Calculated properties

When a C atom (in C2H5; bonded to 3 H and C) of reacted ZnEt2 (split into C2H5Zn (on O) and C2H5 (on Al)) on bare a-Al₂O₃ surface (surface coverage 0.90 nm⁻²) is calculated with r²SCAN ΔSCF on r²SCAN+rVV10 geometries (remark: not checked against measurements; one small patch, and a learned potential made the glass; other products may be lower), the C 1s core-level shift (CLS) relative to C bonded to 3 H and C in gas-phase ZnEt2 is -0.29 eV, the initial-state part of the C 1s shift (relative to C bonded to 3 H and C in gaseous ZnEt2) is 0.63 eV and the final-state C 1s core-level shift contribution relative to the C bonded to 3 H and C in free ZnEt2 molecules is -0.92 eV.

When an Al-on-Y substitution next to a Hf-on-Y substitution in cubic Y₂O₃ (charge 0, spin 1/2, on the Y site with 6 O at a mean 2.28 Å and the Y site with 6 O at a mean 2.28 Å, about C1 symmetry, nucleus: Y with 6 O at 2.30 to 2.36 Å, 3.77 Å from the atom with the most spin) is calculated with HSE06 (remark: hardly checked against measurements for such a metal; the orbital term is left out, and may be large; the isotropic part lacks core polarization), the ⁸⁹Y Fermi contact coupling a_iso is -34.1 MHz and the A_dip(⁸⁹Y) (A∥ = A_iso + 2A_dip) is -3.34 MHz.